DFT results

GGA-PBEsol gives CrB-type niobium monoboride (Cmcm) (-0.8% biaxial strain in the (001) plane) a DOS within ~0.2 eV of EF of 0.231 states/eV per atom, a Fermi velocity averaged over the Fermi surface of 6.057 10⁵ m/s, an elastic strain energy of 2.717 meV atom⁻¹ and a mean in-plane stress (negative in compression) of -4.957 GPa.

BLYP gives cubic TaRhNi4 (F-43m) (+0.75% biaxial strain in the (001) plane) a DOS within ~0.2 eV of EF of 1.237 states/eV per atom, an elastic strain energy of 1.417 meV atom⁻¹ and a mean in-plane stress (negative in compression) of 2.340 GPa.

Experiment gives VPt3 (phase not stated) an ordered moment of 1 μB (for V, 1.7 K, atomically ordered). HSEsol predicts that D022 VPt3 (I4/mmm) has a DOS within ~0.2 eV of EF of 0.544 states/eV per atom, a spin polarization around the Fermi energy of 54.73 % and a largest on-site spin moment of 1.761 Bohr magnetons.

DFT-LDA predicts that antiperovskite Gd3AlC has a DOS within ~0.2 eV of EF of 0.560 states/eV per atom, a spin polarization around the Fermi energy of -17.08 % and a largest on-site spin moment of 6.929 Bohr magnetons.

HSE12 predicts that tetragonal ZrRh2Li (P4/mmm) (+3.6% shear strain between [110] and [001]) has a DOS within ~0.2 eV of EF of 0.322 states/eV per atom, a Fermi velocity averaged over the Fermi surface of 7.110 10⁵ m/s, an elastic strain energy of 3.817 meV atom⁻¹ and a shear component of the stress tensor of 2.354 GPa.

GGA-PBEsol predicts that AlB2-type ScZn2 (-2% biaxial strain in the (0001) plane) has a DOS within ~0.2 eV of EF of 0.670 states/eV per atom, a Fermi velocity averaged over the Fermi surface of 4.736 10⁵ m/s, an elastic strain energy of 9.442 meV atom⁻¹ and a mean in-plane stress (negative in compression) of -4.496 GPa.

HSE gives Mg2ZrCu (I4/mmm) a DOS within ~0.2 eV of EF of 0.328 states/eV per atom.

HSE gives tetragonal Mg4CuGa (I422) (-1.5% biaxial strain in the (100) plane) a DOS within ~0.2 eV of EF of 0.354 states/eV per atom and a mean in-plane stress (negative in compression) of -0.315 GPa.

GGA-PBEsol gives hexagonal SnSTe (P-6m2) a DOS within ~0.2 eV of EF of 0.637 states/eV per atom.

GGA-PBEsol predicts that tetragonal YZrInGa (P4mm) has a DOS within ~0.2 eV of EF of 0.891 states/eV per atom, a G_VRH of 41.36 GPa, a VRH Young's modulus of 106.9 GPa, an elastic tensor component C11 of 119.2 GPa, an elastic tensor component C12 of 58.08 GPa and an elastic tensor component C13 of 73.41 GPa.

DFT-LDA predicts that trigonal indium(I) selenide (In2Se) (P-3m1) (on the lattice of In2Te) has a DOS within ~0.2 eV of EF of 0.295 states/eV per atom.

HSE gives AgMgSn (I4mm) (remark: doubtful: it relaxed to a cell whose proportions differ from the given one's by over 8%) a DOS within ~0.2 eV of EF of 0.355 states/eV per atom, a Fermi velocity averaged over the Fermi surface of 9.861 10⁵ m/s, an elastic tensor component C11 of 68.50 GPa, an elastic tensor component C12 of 58.22 GPa, an elastic tensor component C13 of 39.39 GPa and an elastic tensor component C33 of 75.24 GPa.

HSEsol gives orthorhombic WPd2 (Immm) (+3% biaxial strain in the (001) plane) a DOS within ~0.2 eV of EF of 0.426 states/eV per atom, a Fermi velocity averaged over the Fermi surface of 6.736 10⁵ m/s, an elastic strain energy of 42.64 meV atom⁻¹ and a mean in-plane stress (negative in compression) of 14.96 GPa.

GGA-PBEsol predicts that tetragonal BaSrGa2Ge2 (P4mm) has a DOS within ~0.2 eV of EF of 0.414 states/eV per atom, an orientationally averaged unscreened plasma frequency of 4.834 eV, an ab-plane unscreened plasma frequency of 5.841 eV, a ħω_p,c of 1.370 eV, a direction-averaged ρλ of 18.88 10⁻¹⁶ Ω m² and an in-plane ρλ product of 13.41 10⁻¹⁶ Ω m².

GGA-PBEsol predicts that tetragonal LuNiSiN (P4/nmm) has a DOS within ~0.2 eV of EF of 0.311 states/eV per atom, a G_VRH of 77.97 GPa, a VRH Young's modulus of 202.9 GPa, an elastic tensor component C11 of 208.6 GPa, an elastic tensor component C12 of 143.0 GPa and an elastic tensor component C13 of 126.6 GPa.

HSE gives BaSrAuGa (R3m) (on the lattice of BaSrIrGa) a DOS within ~0.2 eV of EF of 0.764 states/eV per atom and a Fermi velocity averaged over the Fermi surface of 3.332 10⁵ m/s.